TaNb2Se in P4/nmm
functional: DFT-PBEsol
net spin moment: 0.00 Bohr magnetons per atom

Pd5Au2O8 in C222
functional: DFT-r2SCAN
formation enthalpy: -0.42 eV/atom

La3SnO2 in I4/mmm
functional: r²SCAN+rVV10
formation enthalpy: -2.45 eV/atom

Li2ScMgSnSb in P3m1
functional: Boltzmann equation in r²SCAN
remark: without scattering by electrons; metallic, and in good metals electrons carry most of the heat; the lattice part leaves out scattering by electrons, so may be too high
max/min LTC anisotropy at 300 K (DFT-r2SCAN + BTE): 1.06
lowest principal lattice thermal conductivity at 300 K from the phonon Boltzmann equation with r2SCAN force constants: 1.85 W/m-K
average κ_L at 300 K (BTE, r2SCAN): 1.92 W/m-K
r²SCAN κ_l,avg at T = 300 K and grain size d = 50 nm: 1.3 W/m-K

ScSeS in P-1
functional: strained cells' levels (r²SCAN, without spin-orbit coupling)
deformation potential Ξ of the conduction band: 5.3 eV

SrCo12B6 in R-3m, compare: mixture
functional: BEEF-vdW
BEEF-vdW formation energy: -0.219 eV/atom
BEEF-vdW ensemble standard deviation of the formation energy: 0.052 eV/atom
uncertainty in the energy above the competing-phase mixture: 23 meV per atom
fraction of ensemble samples in which its formation from the competing phases is energetically favourable: 54 %

TlBi3Te2I6 in P-1, (101) surface plane
functional: r²SCAN+rVV10
surface energy γ: 0.18 J/m2

HfZrO3S in P21/c, temperature: 300
functional: DFT-r2SCAN
lattice thermal conductivity along the c axis at 300 K (BTE, r2SCAN): 6.15 W/m-K